oxygen vacancy (V_O) close to the interface of ZnO(11-20) with amorphous Al2O3, 2.1 Å from interface 1 in a-Al2O3, coordinated by 3 Al | HSE06 hybrid DFT (remark: one site in one model; one charge is only metastable; not converged with the cell's size; a charge may be bound only by the small cell; a lower structure may be missing; this method missed its lab check) | (+2/+1) charge transition level above the VBM of ZnO 4.51 eV | CTL (+2/+1) depth below the ZnO CBM -1.99 eV | defect level (+2/+1) above EV of a-Al2O3 4.38 eV | (+2/+1) charge transition level below the CBM of amorphous Al2O3 1.06 eV